Q: What does r2SCAN give for β-Ga2O3 (C2/m) with P on 1.67% of the Ga sites (6.3×10²⁰ cm⁻³) (periodic array of neutral dopants, site beside 4 O, at the undoped r2SCAN lattice, site symmetry m) (remark: not checked against measurements)?
A: The average bond length around P is 1.558 Å, the minimum nearest-neighbour distance of P is 1.548 Å, the maximum nearest-neighbour distance of P is 1.567 Å, the displacement Δr of P relative to the host lattice site is 0.04 Å, the average nearest-neighbor distance of the replaced atom in the undoped crystal is 1.847 Å and the mean linear strain ε_lin if the fixed-cell constraint were released is 0.217 %.